DFT results

Crystal & Case & Theory & Remark & Transition level above valence band of amorphous ZrO2 (-1/-2) [eV] \\
\hline
O_i near the a-ZrO2/a-Al2O3 interface & depth of 5.3 Å in amorphous ZrO2 from interface 1, 3 Zr neighbor(s) in charge state +2, 3 Zr neighbor(s) in charge state -2 & DFT (r2SCAN) & one site in one model; a metastable level in HSE06; the glass itself may hold the carrier; not converged with the cell's size; its depth differs with its charge; the same calculation in HSE06 missed its lab check & 0.88 \\